crystal	symmetry	system	theory	result
WTeS	P63mc	-	DFT (r2SCAN)	theoretical density 8.53 g cm⁻³; formation energy ΔE_cp relative to the most competing phases 90 meV per atom; energy of cohesion 4.82 eV atom⁻¹
weberite-type La3TaO7	-	-	r²SCANh	total magnetic moment per atom 0.0 μ_B/atom
CuHgZnAlTe4	#82	(1 1 0) facet	r²SCAN+rVV10	surface energy 0.6 J/m^2
Mg4Ir6PtAs6	Im-3m	-	DFT (r2SCAN)	theoretical density 11.55 g cm⁻³; formation energy ΔE_cp relative to the most competing phases 80 meV per atom; energy of cohesion 4.74 eV atom⁻¹; electronic density of states at the Fermi level N(E_F) 0.28 per eV per atom